Simulation summary

At the r2SCAN level, a Zr-on-Y substitution (Zr_Y) in cubic Y2O3 in Ia-3 (Y site (6 × O, 2.25–2.33 Å), q = -1) (remark: such values missed their lab check) shows an O 1s initial-state CLS (binding-energy scale, perfect-crystal reference) of one atom at a distance of 4.3 Å from the defect centre of -0.42 eV and an O 1s initial-state CLS (binding-energy scale, perfect-crystal reference) of one atom at a distance of 5.4 Å from the defect centre of -0.38 eV.
At the r2SCAN level, the complex formed by a Nb-on-Zr substitution and a Cl-on-O substitution (Nb_Zr–Cl_O) in monoclinic ZrO2 (O site (3 × Zr, 2.05–2.16 Å), q = -2) (remark: such values missed their lab check) shows an O 1s initial-state CLS (binding-energy scale, perfect-crystal reference) of one atom at a distance of 3.4 Å from the defect centre of -0.54 eV, an O 1s initial-state CLS (binding-energy scale, perfect-crystal reference) of one atom at a distance of 3.6 Å from the defect centre of -0.12 eV, an O 1s initial-state CLS (binding-energy scale, perfect-crystal reference) of one atom at a distance of 3.7 Å from the defect centre of -0.38 eV, an O 1s initial-state CLS (binding-energy scale, perfect-crystal reference) of one atom at a distance of 3.8 Å from the defect centre of -0.09 eV, an O 1s initial-state CLS (binding-energy scale, perfect-crystal reference) of one atom at a distance of 4.5 Å from the defect centre of -0.55 eV and an O 1s initial-state CLS (binding-energy scale, perfect-crystal reference) of one atom at a distance of 4.7 Å from the defect centre of -0.48 eV.